Calculated properties

## SrAlSi (P-6m2, no. 187)
DFT-r2SCAN results
resistivity from phonons at 300 K (in the basal plane): 43.20 μΩ cm
resistivity from phonons at 300 K (along c): 116.8 μΩ cm
electron-phonon coupling constant λ: 0.805
electrons' mean free path at 300 K: 3.840 nm

## Pt2Cu (P-3m1, no. 164), keeping the Al2Cu lattice
DFT-PBEsol results
resistivity from phonons at 300 K (in the basal plane): 10.02 μΩ cm
resistivity from phonons at 300 K (along c): 9.372 μΩ cm
electron-phonon coupling constant λ: 0.347
electrons' mean free path at 300 K: 7.097 nm

## RhPtNiAl3 (P4mm)
DFT-r2SCAN results
resistivity from phonons at 300 K (in the basal plane): 12.97 μΩ cm
resistivity from phonons at 300 K (along c): 12.98 μΩ cm
electron-phonon coupling constant λ: 0.476
electrons' mean free path at 300 K: 16.05 nm